DFT results

monoclinic Mo1 Nb10 [C2/m]
functional: DFT-r2SCAN
plasma frequency: 6.27 eV
rms Fermi velocity: 4.72 ×10⁵ m/s
resistivity times mean free path: 6.55 ×10⁻¹⁶ Ω m²
lowest plasma frequency: 6.08 eV
highest plasma frequency: 6.44 eV
resistivity times mean free path along best axis: 6.26 ×10⁻¹⁶ Ω m²

hexagonal Ga4 Ge2 In3 [P-62m]
functional: DFT-r2SCAN
plasma frequency: 6.30 eV
rms Fermi velocity: 9.98 ×10⁵ m/s
resistivity times mean free path: 13.1 ×10⁻¹⁶ Ω m²
lowest plasma frequency: 6.12 eV
highest plasma frequency: 6.66 eV
resistivity times mean free path along best axis: 11.9 ×10⁻¹⁶ Ω m²